DFT results

We ran HSEsol on A15 V3Ge and found that its spin moment of V is 1.29 μB.
When A15 GaV3 [Pm-3n] is calculated with HSE06+D3, the spin moment of V is 1.62 μB.
When V2CAs [P63/mmc] is calculated with revPBE, the spin moment of V is 0.00 μB.
When D8m V5Si3 is calculated with r2SCAN-L, the spin moment of V is 0.00 μB.